Simulation summary

ωB97X-D3(BJ) run on gaseous AlH3(OMe2)⁺, doublet, cation of: (dimethyl ether)trihydridoaluminium finished: shortest center-to-ligand Al-H distance = 1.552 Å, largest Al–H separation between centre and ligand = 1.675 Å, distance between the aluminum and oxygen atoms = 1.832 Å, smallest H–Al–H bond angle = 57 °, widest H–Al–H angle = 132 °, min ∠H-Al-O = 106 °
PBE0-D3(BJ) run on gaseous AlH3(OH2) finished: minimum Al-H distance from the central atom to a ligand = 1.590 Å, largest Al-H separation between central Al and a ligand H = 1.601 Å, d(Al-O), centre to ligand = 2.033 Å, intrinsic atomic orbital (IAO) charge of the central Al atom = 0.60 e, net atomic charge of the central aluminum atom by Bader partitioning = 2.28 e